## Hf3SnS8 (space group P-4m2)
PBE results
calculated band-gap energy: 0.00 eV

## La2FeAlO6 (space group R-3), -1.5% uniaxial strain along [0001]
PBEsol results
remark: doubtful
maximum atom-resolved spin moment: 2.035 Bohr magnetons
energy difference ΔE with respect to the unstrained lattice: 48.10 meV per atom

## orthorhombic cesium lead bromide
PBEsol results
softest optical mode frequency at q = 0 (negative if unstable): 18.78 cm⁻¹

## Sn<sub>5</sub>O<sub>6</sub> (space group P2<sub>1</sub>/c), -2% [001] uniaxial strain
PBE+D3(BJ) results
maximum first-shell Sn–neighbour separation r<sub>max</sub>: 2.156 angstrom
mean transverse normal strain: 0.874 %